First-principles data

With transition-state theory on r²SCAN+rVV10, we obtain for tris(methylcyclopentadienyl)yttrium adsorbed on a full inhibitor layer of (dimethylamino)trimethylsilane (bound by SiMe3(NMe2) + H* → SiC3H9* + C2H7N; 2.8 per nm²) on a-SiO2 with an OH site density of 4.1 sites/nm² (1.45 nm² of surface per supercell) (remark: not checked against measurements; one patch of a glass that a learned potential made; the slab has a lower form; with estimated vibrations) a Arrhenius activation energy of molecular desorption (250 °C) of 0.65 eV, a log10 of the prefactor of molecular desorption in s⁻¹ (250 °C) of 18.2, a log10 of the rate constant of molecular desorption in s⁻¹ (150 °C) of 10.4, a log10 of the rate constant of molecular desorption in s⁻¹ (250 °C) of 11.9 and a log10 of the rate constant of molecular desorption in s⁻¹ (350 °C) of 12.9.
Calculations on tricarbonyl(trimethylenemethane)ruthenium adsorbed on a full inhibitor layer of phenol (bound by phenol → C6H5O* + ½ H2; 2.5 per nm²), less one molecule per cell, on clean Ru(0001) (1.57 nm² of surface per supercell) with transition-state theory on optB88-vdW//r²SCAN+rVV10 (remark: not checked against measurements; with estimated vibrations) yield a Arrhenius activation energy of molecular desorption (250 °C) of 3.37 eV, a log10 of the rate constant of molecular desorption in s⁻¹ (150 °C) of -22.0, a log10 of the rate constant of molecular desorption in s⁻¹ (250 °C) of -14.3 and a log10 of the rate constant of molecular desorption in s⁻¹ (350 °C) of -9.1.
Calculations on trichloro(cyclopentadienyl)hafnium adsorbed on a full inhibitor layer of aniline (bound by aniline → C6H6N* + ½ H2; 2.7 per nm²) on clean W(110) (1.48 nm² of surface per supercell) with transition-state theory on rev-vdW-DF2//r²SCAN+rVV10 (remark: not checked against measurements; with estimated vibrations) yield a Arrhenius activation energy of molecular desorption (250 °C) of 0.55 eV, a log10 of the rate constant of molecular desorption in s⁻¹ (150 °C) of 11.2 and a log10 of the rate constant of molecular desorption in s⁻¹ (250 °C) of 12.5.
Calculations on (cyclopentadienyl)tris(dimethylamido)hafnium adsorbed on a full inhibitor layer of 1-hexyne (bound by BuCCH + OH* → C6H9* + H2O; 5.0 per nm²), less one molecule per cell, on a-HfO2 with an OH site density of 6.7 sites/nm² (1.19 nm² of surface per supercell) with transition-state theory on HSE06-D3(BJ)//r²SCAN+rVV10 (remark: not checked against measurements; one patch of a glass that a learned potential made; with estimated vibrations) yield a Arrhenius activation energy of molecular desorption (250 °C) of 0.71 eV, a log10 of the rate constant of molecular desorption in s⁻¹ (150 °C) of 10.6 and a log10 of the rate constant of molecular desorption in s⁻¹ (250 °C) of 12.2.